- Y11Al2Ge8 (I4/mmm): r2SCAN energy of the cheapest swap of two unlike atoms 0.42 eV
- CaSiTeO6 (P6322): r2SCAN volume 11.9 Å³/atom
- CuAl2SnSiAs5 (Cm): r2SCAN formation energy -0.28 eV/atom
- Sr2Pt(OH)2S2 (C2/m): r2SCAN formation energy -1.73 eV/atom
- Ni4TaW3O16 (P2), share: 15: HSE06 with 15% exact exchange band gap by HSE06 with 15% exact exchange 0.00 eV
- Pd2Cu (P-3m1), (0001) surface, slab: large: r2SCAN adsorption energy of F by r2SCAN 0.63 eV
- Gd3Mg2Si3O11N (I-4): r2SCAN (remark: the magnetic order is undecided) net magnetic moment 0.00 μB/atom
- vanadium dioxyfluoride (VO2F) (Cc), (1 1 0) face: r²SCAN+rVV10 (remark: may be polar) surface energy 0.52 J/m2